crystal  symmetry  case  theory  remark  result
AlB2  P6/mmm  (11-20) surface, 4.5 Å film  vdW-DF3-opt2  -  electronic DOS in a window of about ±0.2 eV centered on the Fermi energy 0.299 states/eV per atom
YS (yttrium sulfide)  -  (001) slab, thickness ≈ 11 Å  PBEsol  -  electronic DOS in a window of about ±0.2 eV centered on the Fermi energy 0.511 states/eV per atom
Au-Ni-Sn compound AuNi3Sn3  No. 8  -  EV93  -  electronic DOS in a window of about ±0.2 eV centered on the Fermi energy 0.464 states/eV per atom
La2PtSi2 (lanthanum platinum silicide)  No. 12  (010) face, film thickness 4.3 Å  HSE03  -  electronic DOS in a window of about ±0.2 eV centered on the Fermi energy 0.652 states/eV per atom
Nb2C (niobium carbide)  No. 164  -  r2SCAN  -  electronic DOS in a window of about ±0.2 eV centered on the Fermi energy 0.326 states/eV per atom
RuIrO4 (ruthenium iridium oxide)  No. 109  (110) face, film thickness 4.5 Å  PBEsol  -  electronic DOS in a window of about ±0.2 eV centered on the Fermi energy 0.862 states/eV per atom
Ca-Ag compound Ca2Ag  No. 140  -  OFR2  -  electronic DOS in a window of about ±0.2 eV centered on the Fermi energy 0.747 states/eV per atom
Au-Ag-In compound Au4Ag5In  No. 12  (100) face, film thickness 7.2 Å  r2SCAN+D3(BJ)-ATM  doubtful  electronic DOS in a window of about ±0.2 eV centered on the Fermi energy 0.228 states/eV per atom
Ba-Ga compound BaGa  No. 194  (11-20) face, film thickness 11.2 Å  r2SCAN  -  electronic DOS in a window of about ±0.2 eV centered on the Fermi energy 0.955 states/eV per atom
Ti3Sb (titanium antimonide)  No. 140  (101) face, film thickness 9.3 Å  LDA  -  electronic DOS in a window of about ±0.2 eV centered on the Fermi energy 1.171 states/eV per atom
L21 GaMnRu2  -  -  PBEsol  not the ground state  electronic DOS in a window of about ±0.2 eV centered on the Fermi energy 0.335 states/eV per atom; mean carrier speed at the Fermi energy 3.479 10⁵ m/s; degree of spin polarisation around E_F 62.80 %; highest spin moment of any atom 2.501 Bohr magnetons
RbO8  C2/m  (100) surface, 7.0 Å film  HSE06  -  electronic DOS in a window of about ±0.2 eV centered on the Fermi energy 0.177 states/eV per atom